Calculated properties

| Crystal | Space group | Case | experimental value | Theory | Remark | Specific surface energy [J/m²] |
|---|---|---|---|---|---|---|
| Ta-W compound TaW | Cmm2, orthorhombic | (010)-oriented surface, 6.9 Å film | - | PET-MAD-S 1.6 (machine-learned potential) | - | 2.99 |
| strontium copper antimonide (SrCu₂Sb₂) | P4/nmm, tetragonal | (100)-oriented surface, 4.5 Å film | - | r2SCAN | doubtful: it includes the strain energy of another functional's geometry | 0.58 |
| In₃Al₂As₄Sb(010) surface | Cm, monoclinic | 8.5 Å film | - | PBEsol | - | 0.59 |
| Ga₄AlP₂As₃(100) surface | I4̄m2, tetragonal | 7.9 Å film | - | r2SCAN | - | 0.80 |
| CsCNO | Pnma | (100) surface, 11.7 Å film | - | PBE | doubtful: it includes the strain energy of another functional's geometry | 0.09 |
| strontium aluminum germanide (SrAlGe) | P6̄m2, hexagonal | (112̄0)-oriented surface, 6.4 Å film | - | r2SCAN+SOC | - | 0.89 |
| RbNaHI(110) surface | P4mm, tetragonal | 12.3 Å film | - | PBE | - | 0.07 |
| Al₂NP(112̄0) surface | P3m1, trigonal | 5.2 Å film | - | revPBE | doubtful: it includes the strain energy of another functional's geometry | 0.57 |
| CaGeSi(112̄0) surface | R3m, rhombohedral | 3.9 Å film | - | PET-OMat-S (machine-learned potential) | - | 0.77 |
| Zn₃SSe₂(101̄0) surface | P6₃mc, hexagonal | 10.3 Å film | - | RPBE | - | 0.25 |
| Ga₂NP(112̄0) surface | P3m1, trigonal | 3.5 Å film | - | PBEsol | - | 0.38 |
| Zn5S4Se | Imm2 | (100) surface, 3.8 Å film | - | PET-MAD-S 1.6 (machine-learned potential) | - | 0.43 |
| ZrTaN2 | P-6m2 | (11-20) surface, 9.2 Å film | - | PBE | - | 2.29 |
| Th-Ni compound ThNi | Pnma, orthorhombic | (100)-oriented surface, 6.9 Å film | - | r2SCAN | - | 1.50 |
| barium lanthanum niobium oxide (Ba₂LaNbO₆) | C2/m, monoclinic | (010)-oriented surface, 9.2 Å film | - | AM05 | doubtful: it includes the strain energy of another functional's geometry | 1.10 |
| ordered Hf₀.₅Zr₀.₅Au₂(100) surface | C2/m, monoclinic | 4.4 Å film | - | PET-OMAD-S (machine-learned potential) | - | 1.54 |
| CuBiOTe(100) surface | P4/nmm, tetragonal | 6.0 Å film | - | PBE+rVV10L | doubtful: it includes the strain energy of another functional's geometry | 0.58 |
| β1-NiZn(110) surface | - | 5.7 Å film | - | PBEsol | - | 1.89 |
| ReSTe | F-43m | (001) surface, 10.0 Å film | - | PBE | doubtful: it includes the strain energy of another functional's geometry | 0.55 |
| titanium chromium nitride (TiCrN₂) | P4/mmm, tetragonal | (110)-oriented surface, 4.2 Å film | - | PBE | doubtful: it includes the strain energy of another functional's geometry | 1.17 |
| rock-salt TiN(110) surface | Fm3̄m, cubic | 8.9 Å film | - | MACE-MPA-0 (machine-learned potential) | - | 2.57 |
| Fe-Ga compound FeGa₃ | P4₂/mnm, tetragonal | (100)-oriented surface, 12.4 Å film | - | PET-OMat-S (machine-learned potential) | - | 1.53 |
| alpha-quartz SiO₂(101̄0) surface | P3₁21, trigonal | 11.6 Å film | surface energy = 1.03 J/m² (quartz, single crystal, (10-10) face, fracture surface energy, may include dissipation, double cantilever beam cleavage) | Tersoff (force field) | - | 2.52 |
| W-Mo compound W₂Mo₅ | R3̄m, rhombohedral | (0001)-oriented surface, 12.7 Å film | - | PET-MAD-S 1.6 (machine-learned potential) | - | 3.33 |